DFT results

crystal  symmetry  system  theory  remark  result
chrysoberyl-type BeCr<sub>2</sub>O<sub>4</sub>  -  -  r2SCAN+U  -  formation energy -2.58 eV/atom
LaPd2Ga2  P4/nmm  (112) surface  r2SCAN  on (112), with the saddle 0.61 eV below the gas  barrier to splitting gaseous H2S in r2SCAN 0.00 eV
TiCu3  Fm-3m  -  r2SCAN+rVV10  -  formation energy -0.07 eV/atom
Mo<sub>5</sub>Nb<sub>5</sub>Si<sub>6</sub>  Cm  (31-2) surface  r2SCAN  -  surface energy 2.41 J/m2